Crystal	Space group	Case	Functional	Remark	Result
Sn(OH)Br	R-3	-	r²SCAN+rVV10	-	computed E_gap 3.51 eV
NbOF	P4/mmm, No. 123	-	DFT-r2SCAN	-	crystal density 4.61 g/cm³; energy relative to competing phases 81 meV per atom; cohesive energy (E_coh) 6.15 eV per atom; DOS(E_F) 0.25 per eV per atom
Mo2LaO6	P2_1, No. 4	-	r²SCAN+U	-	energy gain ΔE of the lowest spin order identified, collinear or noncollinear, vs. the candidate's own order 0.0 meV per magnetic atom; energy gain of noncollinear order at fixed geometry 0.0 meV per magnetic atom; energy gain of noncollinear order over the lowest collinear state 0.0 meV per magnetic atom; noncoplanar stabilization energy relative to the most stable coplanar or collinear spin configuration 0.0 meV per magnetic atom; E_FM − E_min (minimum over collinear and non-collinear orders) 3 meV per magnetic atom; μ₀M (noncollinearity allowed) 0.00 T
RuVAs	F-43m, No. 216	(211) surface plane	DFT-r2SCAN	may be polar	surface formation energy 2.00 J m-2
Au5Ge3F	P2_1/m, No. 11	-	DFT-r2SCAN	-	magnetic moment 0.00 μB per atom
Ni3Cr3V	P2_1/m, No. 11	-	DFT-r2SCAN	-	atomic volume 11.7 Å³/atom
IrInFeS5	P-1, No. 2	-	r²SCAN+rVV10	-	atomic volume 18.6 Å³/atom
SnTeS4	P-3m1	(01-12) surface	r²SCAN+rVV10	-	surface formation energy 0.39 J m-2